DFT results

r2SCAN + T-matrix and Boltzmann transport gives an Al substitutional on C (Al_C) in β-SiC (q = +1, S = 2/2, without phonon–carrier scattering, n_def = 1×10²⁰ cm⁻³) (remark: this method missed its lab check on dopants that give free carriers; the defect's scattering is probably a little low; leaves out scattering by the defect's spin or reorientation; may not be converged in the phonon mesh; rough, as its electronic state depends on the k-points) a lattice thermal conductivity at room temperature with a boundary scattering length of 20 nm of 25.7 W m-1 K-1, a lattice thermal conductivity at room temperature with a boundary scattering length of 100 nm of 50.0 W m-1 K-1 and a lattice thermal conductivity at room temperature with a boundary scattering length of 1000 nm of 79.8 W m-1 K-1.

HSE06 (partly with r2SCAN force constants) + T-matrix and Boltzmann transport predicts that Li on In's site in zinc-blende InP in F-43m (charge -2, no free-carrier scattering, 1e20 defects/cm³) (remark: the same calculation in r2SCAN missed its lab check on dopants that give free carriers; the defect's scattering is probably a little low; the change in the bonds probably reaches beyond the atoms calculated) has a lattice thermal conductivity at room temperature with a boundary scattering length of 20 nm of 3.55 W m-1 K-1, a lattice thermal conductivity at room temperature with a boundary scattering length of 100 nm of 7.29 W m-1 K-1 and a lattice thermal conductivity at room temperature with a boundary scattering length of 1000 nm of 14.2 W m-1 K-1.

HSE06 (partly with r2SCAN force constants) + T-matrix and Boltzmann transport gives a vacancy on P's site in cubic AlP (charge state +3, free-carrier scattering neglected, defect concentration 1 × 10²⁰ cm⁻³) (remark: the same calculation in r2SCAN missed its lab check on dopants that give free carriers; the defect's scattering is probably a little low; a lower structure may have been missed; this charge state may not be the stable one) a lattice thermal conductivity at room temperature with a boundary scattering length of 20 nm of 8.81 W m-1 K-1, a lattice thermal conductivity at room temperature with a boundary scattering length of 100 nm of 15.3 W m-1 K-1 and a lattice thermal conductivity at room temperature with a boundary scattering length of 1000 nm of 23.7 W m-1 K-1.

r2SCAN + T-matrix and Boltzmann transport predicts that Al on Ga's site in ZnInGaO4 in R3m (ordered model, neutral, 1e20 defects/cm³, averaged over directions) (remark: this method missed its lab check; the real, disordered material conducts heat much less well) has a lattice thermal conductivity at room temperature with a boundary scattering length of 20 nm of 5.51 W m-1 K-1, a lattice thermal conductivity at room temperature with a boundary scattering length of 100 nm of 9.96 W m-1 K-1 and a lattice thermal conductivity at room temperature with a boundary scattering length of 1000 nm of 17.0 W m-1 K-1.

r2SCAN + T-matrix and Boltzmann transport gives a Mo interstitial defect (Moᵢ) in diamond cubic Si in Fd3̄m (neutral, defect concentration 1 × 10²⁰ cm⁻³) (remark: this method missed its lab check) a κ_lat at room temperature with defect-induced IFC changes alone (defect mass set to zero) of 105 W m-1 K-1.

PBEsol (partly with r2SCAN force constants) + T-matrix and Boltzmann transport gives an O interstitial defect (Oᵢ) in diamond (C) (neutral, defect concentration 1 × 10²⁰ cm⁻³) (remark: the same calculation in r2SCAN missed its lab check; from a small supercell, whose images affect the defect strongly) a lattice thermal conductivity at room temperature with a boundary scattering length of 20 nm of 68.2 W m-1 K-1, a lattice thermal conductivity at room temperature with a boundary scattering length of 100 nm of 206 W m-1 K-1 and a lattice thermal conductivity at room temperature with a boundary scattering length of 1000 nm of 503 W m-1 K-1.

r2SCAN + T-matrix and Boltzmann transport predicts that a Nb substitutional on Al (Nb_Al) in alpha-Al₂O₃ in R3̄c (isotropic average, -1 charge state, 3 unpaired spins, electron-phonon scattering not included) (remark: this method missed its lab check on dopants that give free carriers; the defect's scattering is probably a little low; leaves out scattering by the defect's spin or reorientation) has a phononic thermal conductivity at room temperature with 1 × 10¹⁷ defects per cubic centimeter of 39.5 W m-1 K-1, a phonon heat conductivity for 1 × 10¹⁸ defects per cubic centimetre at room temperature of 39.3 W m-1 K-1, a 300 K lattice thermal conductivity at a defect density of 1E19 cm-3 of 37.4 W m-1 K-1, a κ_latt(300 K) at a defect concentration of 1×10²⁰ cm⁻³ of 28.3 W m-1 K-1 and a phononic thermal conductivity at room temperature with 1 × 10²¹ defects per cubic centimetre of 13.7 W m-1 K-1.

HSE06 (partly with r2SCAN force constants) + T-matrix and Boltzmann transport gives an O interstitial defect (Oᵢ) in wurtzite GaN (charge state +1, 1 unpaired electron, free-carrier scattering neglected, defect concentration 1×10²⁰ cm⁻³, directionally averaged) (remark: the same calculation in r2SCAN missed its lab check on dopants that give free carriers; the defect's scattering is probably a little low; leaves out scattering by the defect's spin or reorientation; from a small supercell, whose images affect the defect strongly) a κ_lat at room temperature with defect-induced IFC changes alone (defect mass set to zero) of 150 W m-1 K-1.

r2SCAN + T-matrix and Boltzmann transport predicts that a La substitutional on Mg (La_Mg) in MgO in Fm3̄m (charge state +1, free-carrier scattering neglected, defect concentration 1 × 10²⁰ cm⁻³) (remark: this method missed its lab check on dopants that give free carriers; the defect's scattering is probably a little low) has a lattice thermal conductivity κL at room temperature including only the force-constant perturbation of the defect of 37.6 W m-1 K-1.

HSE06 (partly with r2SCAN force constants) + T-matrix and Boltzmann transport predicts that a Mo substitutional on Al (Mo_Al) in w-AlN (q = +3, defect density 1×10²⁰ cm⁻³, without phonon-carrier scattering, orientational average) (remark: the same calculation in r2SCAN missed its lab check on dopants that give free carriers; from a small supercell, whose images affect the defect strongly) has a LTC at room temperature with the defect modelled solely by its mass difference ΔM of 157 W m-1 K-1.

HSE06 (partly with r2SCAN force constants) + T-matrix and Boltzmann transport gives an Er substitutional on Si (Er_Si) in beta-Si₃N₄ in P6₃/m (-1 charge state, excluding phonon scattering by free carriers, isotropic average) (remark: the same calculation in r2SCAN missed its lab check on dopants that give free carriers; the defect's scattering is probably a little low; this method makes the pure crystal's conductivity far too high) a phononic thermal conductivity at room temperature with 1 × 10¹⁷ defects per cubic centimeter of 202 W m-1 K-1, a phonon heat conductivity for 1 × 10¹⁸ defects per cubic centimetre at room temperature of 188 W m-1 K-1, a 300 K lattice thermal conductivity at a defect density of 1E19 cm-3 of 131 W m-1 K-1 and a κ_latt(300 K) at a defect concentration of 1×10²⁰ cm⁻³ of 49.4 W m-1 K-1.